compound	case	method	remark	result
a-In–Ga–Zn–O with cation ratio In:Ga:Zn = 1:4:1	Zn atom (bonded to 4 O; 3.86 Å from the defect) at interstitial H (charge -1; as H on metal; nearest metals In at 1.9 Å, Ga at 1.9 Å, Zn at 2.6 Å, Ga at 2.8 Å and Zn at 3.1 Å)	DFT-r2SCAN	such values missed their lab check; a learned potential made the glass; usually not the lowest form at this charge; includes a lasting rearrangement of the glass	electric quadrupole interaction constant C_Q(⁶⁷Zn) 15.3 MHz; η (EFG) 0.67
amorphous Ga-Zn mixed oxide with a molar Ga-to-Zn ratio of 1:2	Zn atom (bonded to 5 O; to 4 O without the defect; 3.69 Å from the defect) at an O vacancy (charge 0; the missing O was bonded to 3 Ga; nearest metals Ga at 1.4 Å, Ga at 1.7 Å, Ga at 2.4 Å, Zn at 3.4 Å and Zn at 3.7 Å)	LAK on r²SCAN geometries	such values missed their lab check; a learned potential made the glass; includes a lasting rearrangement of the glass	electric quadrupole interaction constant C_Q(⁶⁷Zn) -15.6 MHz
a-In–Ga–Zn–O with cation ratio In:Ga:Zn = 1:1:4	Zn atom (bonded to 4 O at 1.94 to 2.08 Å), defect-free, quenched sample 5	DFT-r2SCAN	such values missed their lab check; a learned potential made the glass	electric quadrupole interaction constant C_Q(⁶⁷Zn) 36.1 MHz; η (EFG) 0.14
amorphous In-Ga-Zn oxide (In:Ga:Zn = 2:1:3)	Zn atom (bonded to 4 O at 1.87 to 2.04 Å) (the higher in coupling of 2 such), defect-free, quenched sample 7	DFT-r2SCAN	such values missed their lab check; a learned potential made the glass	electric quadrupole interaction constant C_Q(⁶⁷Zn) 20.5 MHz; η (EFG) 0.70